Simulation summary

| formula | case | functional | remark | avg. bond length (stretching bonds) [Å] |
|---|---|---|---|---|
| (101) surface of α-cristobalite SiO₂ with 4.9 Q³ silanols/nm² | band of the O-C stretch of CH3 bonded to O (2 modes per cell) at the reacting site after the step O-H* + SiPh(OMe)3 → O-SiPh(OMe)2* + MeOH, 1.6 nm² supercell | rev-vdW-DF2 | the product may have lower forms | 1.442 |